Simulation summary

V_O–N complex near the a-Al2O3/a-InGaZnO4 interface, 0.4 Å into the amorphous Al2O3 from interface 2; HSE06 (remark: one site in one model; this method missed its lab check); isotropic hyperfine coupling constant A_iso of the 14N nucleus with the most spin density, charge state 0: 21.2 MHz
O interstitial near the Si4O5N2–Si(001) interface, 5.0 Å into the amorphous Si4O5N2 from interface 2, bonded to 1 N + 1 Si at charge 0, bonded to 2 Si at charge -2; HSE06 (remark: one site in one model; its depth differs with its charge; this method missed its lab check); isotropic hyperfine coupling constant A_iso of the 14N nucleus with the most spin density, charge state -1: 16.7 MHz
single oxygen vacancy with an added NH unit near the amorphous HfO2/amorphous In3GaZn2O8 heterointerface, 0.5 Å into the amorphous In3GaZn2O8 from interface 1; HSE06 (remark: one site in one model; the passivant doesn't stay bonded at the defect; this method missed its lab check); isotropic hyperfine coupling constant A_iso of the 14N nucleus with the most spin density, charge state +4: 21.5 MHz
(N_O + F) near the a-SiO2/a-InGaZnO4 interface (model 2), 6.4 Å into the amorphous InGaZnO4 from interface 1; HSE06 (remark: one site in one model; this method missed its lab check); isotropic hyperfine coupling constant A_iso of the 14N nucleus with the most spin density, charge state +1: 37.1 MHz
O vacancy with 2 of its neighboring O swapped for 2 N, near the a-Al2O3/a-InGa3Zn2O8 interface, 0.7 Å into the amorphous Al2O3 from interface 1; HSE06 (remark: one site in one model; this method missed its lab check); isotropic hyperfine coupling constant A_iso of the 14N nucleus with the most spin density, charge state +4: 13.8 MHz
N_O with added H near the a-HfO2/a-InGaZn4O7 interface, 2.7 Å into the amorphous InGaZn4O7 from interface 1; HSE06 (remark: one site in one model; the passivant doesn't stay bonded at the defect; this method missed its lab check); isotropic hyperfine coupling constant A_iso of the 14N nucleus with the most spin density, charge state +1: 25.9 MHz
single oxygen vacancy with an added NH unit near the amorphous HfO2/amorphous In2O3 heterointerface, 2.4 Å into the amorphous In2O3 from interface 1; HSE06 (remark: one site in one model; the passivant doesn't stay bonded at the defect; this method missed its lab check); isotropic hyperfine coupling constant A_iso of the 14N nucleus with the most spin density, charge state +1: 21.9 MHz
V_O + N near the interface of a-Al2O3 on bixbyite In2O3(001), 1.9 Å into the amorphous Al2O3 from interface 1; HSE06 (remark: one site in one model; this method missed its lab check); isotropic hyperfine coupling constant A_iso of the 14N nucleus with the most spin density, charge state 0: 24.2 MHz
N dangling bond (backed by three Ga) near the interface of SiO2 on GaN(1-100), 0.9 Å into the GaN from interface 2; HSE06 (remark: one site in one model; this method missed its lab check); isotropic hyperfine coupling constant A_iso of the 14N nucleus with the most spin density, charge state 0: 35.2 MHz
an O vacancy with added N near the interface of amorphous HfO2 on amorphous InGa3Zn2O8, 0.7 Å into the amorphous InGa3Zn2O8 from interface 1; HSE06 (remark: one site in one model; this method missed its lab check); isotropic hyperfine coupling constant A_iso of the 14N nucleus with the most spin density, charge state 0: 26.3 MHz
Ga vacancy near the interface of Al2O3 on GaN(0001), 1.6 Å into the GaN from interface 2, the N face, (000-1), of GaN against Al2O3, at a site bonded to 4 N; HSE06 (remark: one site in one model; the defect moves or rebonds away from this site; this method missed its lab check); isotropic hyperfine coupling constant A_iso of the 14N nucleus with the most spin density, charge state +2: 53.6 MHz
an O vacancy with 2 N in place of 2 O beside it near the interface of amorphous Al2O3 on amorphous InGaZn4O7, 0.2 Å into the amorphous Al2O3 from interface 1; HSE06 (remark: one site in one model; this method missed its lab check); isotropic hyperfine coupling constant A_iso of the 14N nucleus with the most spin density, charge state +3: 34.1 MHz